clean (-111)-oriented monoclinic ZrO$_2$ surface, surface Zr atom (bonded to 6 O, and to N of the adsorbate; 0.8 Å below the adsorbate-free surface's top heavy atom; one of 2 alike) beside intact adsorbed Hf(NEtMe)4, adsorbed at a surface density of 0.75 × 10¹⁴ per cm² by PBEsol ΔSCF on r²SCAN+rVV10 geometries (remark: its lab check passed, but had no case like this; its calibration, in a metal, may not carry over; less sure for a transition metal in a compound) → core-level Zr 3d5/2 binding energy (from the vacuum level of the adsorbate-free surface, calibrated to one measured line) 186.12 eV
hydroxylated (0001) surface of α-Al$_2$O$_3$ with a bridging OH density of 15.3 nm⁻², surface O atom (bonded to Al, and to Mo of the adsorbate; 0.6 Å above the adsorbate-free surface's top heavy atom) beside the adsorbed product of the step O-H* + MoF6 → O-MoF5* + HF, adsorbed at a surface density of 0.73 × 10¹⁴ per cm² by r²SCAN on r²SCAN+rVV10 geometries (remark: the product may have lower forms; less sure, as electrons probably drifted into a level that the hole pulls down) → Bader charge of O (with the core hole, counting its charge) -0.69 e
benzene adsorbed on amorphous SiO2 with 4.1 OH per nm², adsorbed without dissociation, 0.69/nm² by r²SCAN+rVV10 (remark: this method missed its lab check; one small patch, and a learned potential made the glass; the surface is metastable, as it has a lower form) → adsorption energy (negative if bound) -0.66 eV
bimolecular gas-phase exchange WOCl$_4$ + Al(C$_2$H$_5$)$_3$ → WO(C$_2$H$_5$)Cl$_3$ + Al(C$_2$H$_5$)$_2$Cl by ωB97X-D3(BJ) → W-C distance (new bond in the first product) 2.14 Å, W-C Mayer bond order (new bond in the first product) 0.97, Hirshfeld charge on the W in the first product 0.69 e, Al-Cl distance (new bond in the second product) 2.11 Å, Al-Cl Mayer bond order (new bond in the second product) 1.14, Hirshfeld charge on the Al in the second product 0.56 e
zinc-blende gallium(III) phosphide, S$_\text{P}$ defect, 1E20 defects/cc, defect charge +1, free-carrier scattering off by r²SCAN + T-matrix and Boltzmann transport (remark: this method missed its lab check on dopants that give free carriers; the defect's scattering is probably a little low) → lattice thermal conductivity at 300 K (free paths limited by boundaries to 20 nm) 7.34 W/(m K), lattice thermal conductivity at 300 K (free paths limited by boundaries to 100 nm) 18.7 W/(m K), lattice thermal conductivity at 300 K (free paths limited by boundaries to 1000 nm) 45.8 W/(m K)
free-standing HfO$_2$ slab (parent phase: tetragonal P42/nmc, orientation: (001), cation layers: 6), indexed with a = 3.6 Å, b = 3.6 Å, c = 5.2 Å, coverage of 4 H$_2$O per 25 Å² on each surface by HSE06 on r²SCAN+rVV10 geometries (remark: not checked against measurements; the film left that phase as it relaxed, and what it became depends on the search; some molecules are loosely bound and turn easily; sensitive to the arrangement of H) → magnitude of the difference between its faces' vacuum levels 1.29 eV
initially bare diamond(100), with symmetric dimers (2×1), after adsorbing 4.0 H per nm², removal of one surface atom as CH4(g), 1.01 nm² cell by HSE06//r²SCAN+rVV10 (remark: not checked against measurements; an upper bound; r2SCAN+rVV10's magnetism here may be an artefact) → removal energy (at the easiest site found, with any ligands taken from the surface) 9.77 eV
clean W(110), reaction Mo(MeCp)(CO)2(NO) → O* + C8H7MoNO2* (Mo(MeCp)(CO)2(NO) = dicarbonyl(methylcyclopentadienyl)(nitrosyl)molybdenum) at a full inhibitor layer of acetylacetone (enol) (bound by Hacac → C5H7O2* + ½ H2; 2.7 per nm²), less one molecule per cell,, in-plane cell area 1.48 nm² by r²SCAN+rVV10 (remark: not checked against measurements; from a constrained structure, not a true saddle) → transition-state energy (relative to the separated reactants) -6.69 eV